With RPBE on rescaled r2SCAN geometries, we obtain for a freestanding [110]-oriented nanowire, 2 nm in diameter, of WSi2 [I4/mmm] (wire stoichiometry W36Si70, 106 atoms in the 1D unit cell) (remark: this method missed its lab check on elements' work functions) a work function of 4.31 eV.